First-principles data

HfZrO4 (space group P-1), Mg interstitial (Mg_i), atomically ordered alloy, each species in equilibrium with its pure elemental phase; HSE06 (remark: a lower state may be missing; not checked against measurements); midgap formation energy -0.56 eV; preferred defect charge q with the electron chemical potential at mid-gap 2 e; ΔE_f(q = +2) with the Fermi energy at the VBM -6.01 eV; ΔE_f(q = +1) with the Fermi energy at the VBM -1.24 eV; ΔE_f(q = 0) with the Fermi energy at the VBM 3.68 eV
dissociation of CCC* into C2* and C* on Ni-terminated δ-Ni2Si(100) (lattice parameters b < a < c); RPBE//rev-vdW-DF2 (remark: the surface itself rearranges); activation barrier relative to the adsorbed reactant 1.51 eV
HfO2:Si (antipolar Pbca, 6.25% of cation sites, adjacent cation planes ⊥ polar-phase b filled sequentially), σ = 0, Hf30Si2O64 supercell; LDA (remark: not checked against measurements); min(a_pc, b_pc, c_pc) 4.935 Å; pseudocubic lattice parameter b_pc, with a_pc ≤ b_pc ≤ c_pc 4.991 Å; longest pseudocubic lattice parameter 5.142 Å
amorphous indium gallium zinc oxide (In:Ga:Zn = 4:1:1 in atomic ratio) with interstitial oxygen, site forming a peroxide in charge state 0, one O bonded to Zn (2.04 Å) and two In (2.20 and 2.46 Å), the other to two In (2.10 and 2.35 Å); DD-PBE0 (remark: a learned potential made the glass; not checked against measurements, and a related check on crystals missed; one site in one model); (0/2-) level's depth below the conduction band minimum 1.08 eV; (0/2-) level relative to the valence band maximum 1.79 eV
the gas-phase ion-pair formation e⁻ + InMe2(tBu) → InMe2⁻ + tBu⁺ + e⁻; ωB97M-V//ωB97X-D3(BJ) (remark: not checked against measurements); thermochemical threshold at 0 K 7.59 eV
Cl-covered Mo(110) at a coverage of 14.3 Cl atoms/nm², starting from the clean surface, removal of one surface atom as MoCl3(g), 0.84 nm² supercell; r2SCAN+rVV10 (remark: not checked against measurements; a rebuilt layer, which a real surface needn't reach; an upper bound); ΔE_removal at the most favorable site found, with any ligands drawn from the surface 1.29 eV
gas-phase dissociative electron attachment e⁻ + Zr(CH2SiMe3)Cl3 → Zr(CH2SiMe3)Cl2 + Cl⁻; ωB97M-V//ωB97X-D3(BJ) (remark: not checked against measurements); thermochemical threshold at 0 K 1.53 eV
gaseous CH3CH(CH3)NCHCHNC(CH2)CH3, 10 Pa in 100 Pa N2; unimolecular rate theory on ωB97M-V//PBE0-D3(BJ) (remark: this method missed its lab check on main-group rates; faster routes may be missing); log10 of an upper bound on the total one-step unimolecular decomposition rate in s⁻¹ at 100 °C -22.5; log10 of an upper bound on the total one-step unimolecular decomposition rate in s⁻¹ at 200 °C -13.7; log10 of an upper bound on the total one-step unimolecular decomposition rate in s⁻¹ at 300 °C -8.0; log10 of an upper bound on the total one-step unimolecular decomposition rate in s⁻¹ at 400 °C -3.9; T at which k_uni,max = 0.01 s⁻¹ (upper bound, all one-step unimolecular decomposition channels) 460 °C
Mo(OH)N* dissociation to MoN* + OH* on β-Mo2N(001) (Mo/N termination); r2SCAN+rVV10//rev-vdW-DF2 (remark: this method puts whole depositions too far uphill); reaction energy relative to isolated adsorbed species, without coadsorbate interactions 1.04 eV
gas-phase dissociative electron attachment e⁻ + Mn(MeCp)(CO)2 → Mn(MeCp)(CO)⁻ + CO; r2SCAN-D4//ωB97X-D3(BJ) (remark: not checked against measurements; a ground state's spin is unsure); thermochemical threshold at 0 K 0.87 eV
splitting of Al(CH3)Cl2* into AlCl2* and CH3* on the Al3Ti(110) surface with aluminum as the outermost layer; harmonic transition-state theory on optB88-vdW//rev-vdW-DF2 (remark: the same calculation in rev-vdW-DF2 missed its lab check on barriers); log₁₀ of the forward rate constant k_f (s⁻¹) at 200 °C 8.4; log₁₀ of the forward rate constant k_f (s⁻¹) at 300 °C 9.1; log₁₀ of the forward rate constant k_f (s⁻¹) at 400 °C 9.5; log10 of the site-normalized backward rate constant in s⁻¹ at unit coverages, 300 °C 11.6; log10 of the reactive uptake coefficient per gas-surface collision at T = 300 °C 0.0
pre-reaction complex of the gas-phase ligand exchange RuF5 + Al(CH3)3 → Ru(CH3)F4 + Al(CH3)2F, spin multiplicity 4; PW6B95-D3(BJ)//ωB97X-D3(BJ) (remark: not checked against measurements); ΔH(298 K) relative to separated reactants -174.1 kJ/mol
zinc blende GeSi (space group F-43m), Se replacing Ge (Se_Ge), ordered approximant, q = +1 defect with 1 unpaired e⁻; r2SCAN; off-center displacement of Se 0.00 Å
clean Si(001)-2×1, reaction Si2H6(g) → Si2H5* + H* (dissociative adsorption; Si2H5 goes to the P atom and H to the Si atom) at the two atoms of one dimer (bare Si and bare P), 2.36 nm² cell; transition-state theory on HSE06-D3(BJ)//r2SCAN+rVV10 (remark: r2SCAN+rVV10 missed its lab check on barriers; its electronic state is in doubt); log10 of the surface reaction rate constant in s⁻¹, starting from the adsorbed state, at 800 °C 9.1; log10 of the surface reaction rate constant in s⁻¹, starting from the adsorbed state, at 1000 °C 9.5
dissociation of aqueous [Ge(C2O4)(OH)2(H2O)2] into H⁺ and [Ge(C2O4)(OH)3(H2O)]⁻, ligand, in any protonation state: oxalate; LC-ωPBE-D3(BJ)/SMD//B3LYP-D4 with no outer waters and a literature proton hydration energy (remark: the same calculation in ωB97M-V/SMD missed its lab check; the method's mean absolute error on like measurements is 4.1 log units); acid dissociation exponent at 25 °C -2.0
free-standing GaS monolayer with Ge at the Ga site; HSE06 (remark: such sites, shapes and spins missed their lab check); total magnetic moment (spin only) in charge state +1 0.0 Bohr magnetons; nearest-neighbor distance of the Ge atom (to S) in the +1 charge state 2.28 Å; Bader net charge on germanium in charge state +1 0.91 e; total magnetic moment (spin only) in charge state 0 1 Bohr magnetons; nearest-neighbor distance of the Ge atom (to S) in the 0 charge state 2.33 Å; Bader net charge on germanium in charge state 0 0.73 e
gaseous NbI2⁻, quintet, anion of: niobium diiodide; ωB97M-V//ωB97X-D3(BJ) (remark: the singlet is spin-contaminated, so the true gap may differ much); electronic energy difference (singlet minus quintet) 0.63 eV
H-covered 4H-SiC(000-1) with bilayer steps, apart from the reacting sites, reaction H2O(g) → OH* + H* (dissociative adsorption; OH goes to the Si atom and H to the C atom) at an atom of a step's edge and a top atom bonded to it (bare Si and bare C), 2.62 nm² supercell; r2SCAN+rVV10; ΔE_ZPE of the intrinsic activation barrier (adsorbed state → TS) -0.10 eV; zero-point correction to E_TS, with the separated reactants as the zero of energy 0.02 eV; ZPE contribution to the adsorption energy of the precursor state before reaction 0.12 eV; change in zero-point energy from the separated reactants to the product 0.11 eV
a-SiOₓ (x = 1.5, Si44O66 model), reaction Si-O + HF → Si-F + H-O of one molecule with one Si-O bond, for one 1.65 Å bond between the attacked Si (bound to 3 O, 1 Si) and the leaving O (bound to 2 Si, bond angle 136°), selected for a low-energy transition state; transition-state theory on r2SCAN+rVV10 (remark: not checked against measurements; the glass is a bond-switching model; the highest of 2 saddles; no tunnelling or back reaction); log₁₀(k_0/s⁻¹) at 900 °C, with the zero-point term absorbed into the prefactor k_0 11.7
aqueous Si–O bond cleavage by H2O, assisted by H2SO4, in the low-k organosilicate model cluster Si(CH3)3-OSiH3, with 3 extra water molecules treated explicitly, 1 mol L⁻¹ preassembled etchant, via an associative pathway; r2SCAN-D4/SMD//B3LYP-D4 (remark: this method missed its lab check); Gibbs free energy barrier at 25 °C (largest rise from the reactants or any preceding minimum) 95.7 kJ/mol; log10 of the reaction rate per bond in 1/s from the Eyring equation at 25 °C with the preassociated etchant complex at 1 M -4.0
isolated neutral Sr–Mo atom pair, pair energy minus the sum of the isolated-atom energies, lowest state found; scalar-relativistic Hartree-Fock (remark: not checked against measurements; the basis may hold a barely bound electron too tightly); interatomic potential at 0.35 Å 6591.6 eV
Ag substituting for Co at the Σ11 (113)[1-10] symmetric tilt grain boundary in fluorite CoSi2, one solute atom per 0.94 nm²; RPBE (remark: not checked against measurements; the fracture surfaces are metastable); Rice-Wang change in work of separation per solute atom, solute left in its as-cleaved position (negative if embrittling) -1.36 eV
gas-phase reaction MoH2Cp2 → MoH2Cp + Cp; r2SCAN+rVV10//PBE0-D3(BJ) (remark: not checked against measurements; a ground state's spin is unsure); reaction enthalpy Δ_rH at T = 298 K 477.6 kJ/mol
the fifth transition state in the aqueous cleavage of the Si-N bond of Si(NH2)2(OH)-NHSiH3 (a cluster model of silicon nitride) by water (helped by acetic acid), 3 further explicit waters, etchant at 1 mol/L, associative path; at this point: H transfer; B3LYP-D4/C-PCM; Si-N bond distance (bond to the leaving group) 1.786 Å; imag. freq. (abs. value) 699 cm⁻¹
PH3 adsorbed on bare TiN(111), ending in Ti, coverage 1.08 per nm², intact; r2SCAN+rVV10 (remark: the slab's magnetism is unchecked; the slab's magnetism is probably much exaggerated; at best metastable, as a reacted form is lower in r2SCAN+rVV10); shortest interfacial P-Ti bond, adsorbate P to substrate Ti 2.60 Å; shortest interfacial H-Ti bond, adsorbate H to substrate Ti 1.79 Å; largest-magnitude change in P-H bond length on adsorption (signed) 0.244 Å
one Ru atom on a freestanding ML h-BN membrane with a single B-site vacancy (V_B); HSE06+rVV10 on r2SCAN+rVV10 geometries (remark: not checked against measurements; leaving the opening costs more); barrier to cross the sheet from its landing position 2.15 eV
V_Al on the Al/Ni-terminated (211) surface of CsCl-type NiAl, ideal bulk-truncated surface; r2SCAN (remark: this method missed its lab check on pure metals' adatoms; a lower path may exist); migration energy perpendicular to [01-1] 1.86 eV; diffusion activation energy Q = E_f + E_m across [01-1], stoichiometric crystal at 300 °C 2.53 eV
amorphous HfO2 with 6.7 OH per nm², reaction [C4H9S]* + HfCp2Cl2 → Cl* + [C4H9S]Hf(C5H5)2Cl (HfCp2Cl2 = dichlorobis(cyclopentadienyl)hafnium) at a full inhibitor layer of butanethiol (bound by BuSH + OH* → C4H9S* + H2O; 3.3 per nm²), less one molecule per cell,, 1.19 nm² cell; ωB97M-V//r2SCAN+rVV10 (remark: not checked against measurements; in the adsorbed product the ligand only bridges to the surface; one patch of a glass that a learned potential made); reaction energy from the separated reactants to the adsorbed products -0.57 eV
anatase cell of 16 TiO2 units with 2 Ga and 1 Mo occupying Ti positions, lowest-energy config. found, stress = 0, SG P-4m2, ideal anatase axes, a ≤ b; PBEsol on r2SCAN+rVV10 geometries (remark: this method missed its lab check); optical dielectric constant ε_opt (E ∥ a) 6.54; ε_∞ along b 6.54; optical dielectric constant along the c axis 6.06
second intermediate in the aqueous cleavage of the B-O bond of B(OH)2-OSi(OH)3 (a cluster model of borosilicate glass) by water (helped by acetic acid), 3 further explicit waters, etchant at 1 mol/L, associative path; at this point: adduct; B3LYP-D4/C-PCM; B-O bond distance (bond to the leaving group) 1.735 Å
cation-codoped polar orthorhombic Hf0.5Zr0.5O2 containing Ga (12.5% of cation sites) and Nb (12.5% of cation sites), fully relaxed at zero stress, one Hf12Zr12Ga4Nb4O64 special quasirandom structure, uniform switching path that exchanges the polar and spacer layers; r2SCAN (remark: not checked against measurements); energy difference between the reversed and initial states at fixed dopant positions 10.4 meV per formula unit; P_sp (half the switching charge along c) 31.1 μC cm⁻²
Ir (space group Fm-3m), H_i migration, ignoring quantum-mechanical tunneling; r2SCAN + harmonic transition-state theory (remark: this method missed its lab check on activation energies); diffusion isotope effect D_D/D_H (T = 100 °C) 2.05; diffusion isotope effect D_D/D_H (T = 400 °C) 1.08; diffusion isotope effect D_D/D_H (T = 800 °C) 0.85